DFT results

formula	symmetry	functional	result
(SOF3)(AsF6)	Pnma	r²SCAN + SOC	valence spin splitting 0.00 meV; valence spin splitting coefficient α 0.00 eV Å; conduction spin splitting 0.00 meV; conduction spin splitting coefficient α 0.00 eV Å
Ac2ZrN2S2	I4/mmm	r²SCAN + SOC	valence spin splitting 0.00 meV; valence spin splitting coefficient α 0.00 eV Å; conduction spin splitting 0.00 meV; conduction spin splitting coefficient α 0.00 eV Å
La5GaTe8	I-4	r²SCAN + SOC	valence spin splitting 16 meV; conduction spin splitting 0.00 meV; conduction spin splitting coefficient α 0.05 eV Å
K2Mg(SO4)2·2H2O	P-1	r²SCAN + SOC	valence spin splitting 0.00 meV; valence spin splitting coefficient α 0.00 eV Å; conduction spin splitting 0.00 meV; conduction spin splitting coefficient α 0.00 eV Å
SrMg5Br12	C2/m	r²SCAN + SOC	valence spin splitting 0.00 meV; valence spin splitting coefficient α 0.00 eV Å; conduction spin splitting 0.00 meV; conduction spin splitting coefficient α 0.00 eV Å
FrAg2AuS2	C2/m	r²SCAN + SOC	valence spin splitting 0.00 meV; valence spin splitting coefficient α 0.00 eV Å; conduction spin splitting 0.00 meV; conduction spin splitting coefficient α 0.00 eV Å
SrAg2SiS4	I222	r²SCAN + SOC	valence spin splitting 0.00 meV; conduction spin splitting 0.00 meV
ZnSnTeO6	P321	r²SCAN + SOC	valence spin splitting 0.00 meV; conduction spin splitting 0.00 meV
ScInSeS	R3m	r²SCAN + SOC	valence spin splitting 0.00 meV; conduction spin splitting 4 meV; conduction spin splitting coefficient α 0.09 eV Å
KIn3Cl6	P21/c	r²SCAN + SOC	valence spin splitting 0.00 meV; valence spin splitting coefficient α 0.00 eV Å; conduction spin splitting 0.00 meV; conduction spin splitting coefficient α 0.00 eV Å
calcium dialuminate (CaAl4O7)	Pmn21	r²SCAN + SOC	valence spin splitting 0.00 meV; conduction spin splitting 0.00 meV
C15H6BrNO3	P-1	r²SCAN + SOC	valence spin splitting 0.00 meV; valence spin splitting coefficient α 0.00 eV Å; conduction spin splitting 0.00 meV; conduction spin splitting coefficient α 0.00 eV Å